Calculated properties

We ran rev-vdW-DF2 on r²SCAN+rVV10 geometries on the reaction Si-N + HF → Si-F + H-N of one molecule with one Si-N bond in amorphous SiBCN with 8% H (modelled as Si28B24N54C8H10) (at one 1.78 Å bond picked as typical, with the attacked Si bonded to 4 N, and the leaving N to 3 Si at angles of 111° and 122° to the bond) (remark: not checked against measurements; the glass is a bond-switching model; this glass's gap and easiest reactions may be those of defects) and found that its initial-state energy (molecule next to the bond) referenced to the free gas and the bare glass is -0.38 eV.
When the reaction Si-H + H2O → Si-OH + H2 of one molecule with one Si-H bond in hydrogenated amorphous silicon (a-Si:H) containing 10% hydrogen (H₁₂Si₁₀₈ supercell) (at one 1.5 Å bond picked for a low product, with the attacked Si bonded to 1 H and 3 Si, and the leaving H to 1 Si) is calculated with r²SCAN on r²SCAN+rVV10 geometries (remark: not checked against measurements; a learned potential made the glass; some cells of the glass have a lower form), the initial-state energy (molecule next to the bond) referenced to the free gas and the bare glass is 0.02 eV.